DFT results

formula; space group; case; theory; remark; result
potassium yttrium double tungstate (KYW2O8); C2/m; -; r2SCAN with independent particles and HSE06's gap; -; "Abbe number 31.8; variation of the optical absorption onset with polarisation 0.12 eV; ion-clamped dielectric constant within the independent-particle approximation (IPA) 4.12; theoretical maximum solar cell efficiency for a film 500 nm thick 0.0 %; linear absorption coefficient at a wavelength of 589 nm 0.00 per μm"
Al3Fe14Dy2; R-3m; (10-10) surface; DFT-r2SCAN; -; workfunction 3.93 eV
MgFeCrO4; P4122; -; r2SCAN+U; -; E_f -2.37 eV atom⁻¹
Ga3LaCaS7; P21; (11-1) surface; r2SCAN+rVV10; perhaps lowered by a distortion; surface energy γ 0.68 J m-2
In8CuLa2; P4/mmm; -; r2SCAN, with independent particles; -; "Im(ñ) of the film at 193 nm 2.02; thin-film refractive index (n) at λ = 193 nm 0.69; thickness giving an optical density (OD) of 3 at a wavelength of 193 nm 57 nm"
BiPtTe; P213; gap: HSE06; Meep, on r2SCAN+rVV10; -; "two-pitch best-focus delta of the mask 10.1 nm; dense-line contrast of the mask 93.4 %"
CuBS2; I-42d; -; r2SCAN's bands fitted to HSE06's (with spin-orbit coupling); -; electronic band gap used (HSE06 hybrid functional, spin-orbit effects included) 2.74 eV
Bi3Ba6O2; I4/mmm; -; r2SCAN+rVV10; -; volume per atom 36.3 Å³ per atom
LaPtAl4; Pmma; -; DFT-r2SCAN; -; "volumetric mass density 6.30 g/cm³; ΔE vs. competing phases 128 meV/atom; energy of cohesion 4.69 eV atom⁻¹; electronic density of states at the Fermi level N(E_F) 0.43 per eV per atom"
YPtSn; Pnma; -; the Boltzmann equation for a metal (on r2SCAN's electron-phonon coupling, with PBEsol's spin-orbit correction); -; "electron λ_mfp (300 K, r2SCAN, any SOC correction applied) 6.1 nm; phonon-limited electrical resistivity at room temperature (r2SCAN, including any spin-orbit correction) 37.52 μΩ·cm; 300 K resistivity of 8-nm-wide square nanowires from r2SCAN, corrected for spin-orbit interaction where applicable 35.5 μΩ·cm; Drude relaxation time at room temperature (r2SCAN, with any spin-orbit correction) 10.0 fs; ρ_max/ρ_min over crystal directions 2.63; lowest principal resistivity ρ_min at room temperature (phonon scattering only) 23.42 μΩ·cm"
Al3RhTb2; P63/mmc; -; DFT-r2SCAN; -; phonon-limited resistivity at room temperature along the most conductive direction (r2SCAN) 39.17 μΩ·cm
CdCu2SiTe4; Pmn21; -; TASK; -; theoretical energy band gap 1.34 eV
Zn3Ag2Ba; Cmcm; -; DFT-r2SCAN; -; volume per atom 21.5 Å³ per atom
Co2Fe; P4/mmm; (103) surface; DFT-r2SCAN; -; workfunction 4.84 eV
NiMo12Si3; Pmmm; -; r2SCAN+rVV10; -; theoretical energy band gap 0.00 eV
MgPd2Sn2; Pmmn; -; DFT-r2SCAN; -; net magnetization 0.00 Bohr magnetons per atom
InCo2Nd2; P4/mbm; (100) surface; DFT-r2SCAN; -; surface energy γ 1.14 J m-2
In2BaTe4; Cccm; -; r2SCAN+rVV10; -; max. principal κ_L (300 K, BTE, r2SCAN) 2.01 W m⁻¹ K⁻¹
Ga3Ti10Sb3; P-62m; -; DFT-r2SCAN; -; volume per atom 17.5 Å³ per atom
CdAlSbSe; R3m; (01-18) surface; DFT-r2SCAN; -; surface energy γ 0.52 J m-2
Sc2Ba3O5I2; I4/mmm; -; a photodiode's simulation (drift-diffusion, with HSE06's gap and AMSET on r2SCAN's bands); -; "photodiode 3 dB bandwidth 1.58 GHz; efficiency-bandwidth product 1.58 GHz; J_sat 188.9 A/cm²; quantum efficiency at a wavelength of 193 nm 100 %"
ScNdBr3; C2/m; -; DD-r2SCANH; 4f levels left out; E_g^dir − E_g (DD-r2SCANH) 0.17 eV
CaSb4Te7; P-3m1; (10-14) surface; r2SCAN+rVV10; -; surface energy γ 0.42 J m-2
Pd6KSe2; R-3m; -; DFT-r2SCAN; -; E_f -0.08 eV atom⁻¹